DFT results

With r2SCAN, we obtain for hexagonal Pd3Ir [No. 194] (constrained to the Pd3Co lattice) an average nearest-neighbor distance of 2.695 angstrom and an average distance from the Ir site to its 12 nearest neighbors of 2.715 angstrom.

With r2SCAN, we obtain for orthorhombic NbV2As [No. 63] (constrained to the NbV2P lattice) an average nearest-neighbor distance of 2.454 angstrom and an average distance from the As site to its 9 nearest neighbors of 2.483 angstrom.

With r2SCAN, we obtain for rhombohedral Sc2SbS [No. 166] (constrained to the Sc2BiS lattice) an average nearest-neighbor distance of 2.748 angstrom and an average distance from the Sb site to its 6 nearest neighbors of 2.919 angstrom.

Calculations on orthorhombic Li7Cu [No. 65] (under +3% shear between [010] and [100]) with PBEsol yield an average nearest-neighbor distance of 2.705 angstrom, a shortest Li nearest-neighbour distance of 2.600 angstrom and a longest Li–neighbour distance in the first coordination sphere of 3.360 angstrom.